low-density amorphous InGaZnO<sub>4</sub> (5.24 g/cm³), 10 O atoms (those within 4 Å of the defect) at an O vacancy holding one H (charge -1; as H on metal; the missing O was bonded to 1 In, 1 Ga and 1 Zn; nearest metals Zn at 1.6 Å, Ga at 2.1 Å, In at 2.7 Å, In at 3.6 Å and In at 3.7 Å)
functional: DFT-r2SCAN
remark: not checked against measurements; a learned potential made the glass; metals trap two of the electrons, and in HSE06 such forms are almost never as stable as charge +1; includes a lasting rearrangement of the glass; without the cell's charged background, about 0.2 eV higher per unit of positive charge
mean initial-state O 1s binding-energy shift (relative to the same atoms without the defect): 0.06 eV